When oxygen vacancy (V_O) in amorphous InGaZnO4 quenched at 270 K/ps (168-atom cell, configuration 7, Fermi energy at the conduction band edge, ½O2 reference) is calculated with DD-PBE0 (remark: a learned potential made the glass; not checked against measurements; corrected for the glass's own relaxation), the formation energy E^f[X^q] of the lowest-energy site, q = +2 is 2.79 eV.